Simulation summary

CoPtNiAl (R3m) by DFT-LDA → mean density of states in a window of roughly ±0.2 eV centred on E_F 1.206 states/eV per atom, Fermi velocity averaged over the Fermi surface 2.382 10⁵ m/s, spin polarization P close to the Fermi level -45.01 %, largest local spin magnetic moment μ_spin 1.002 μ_B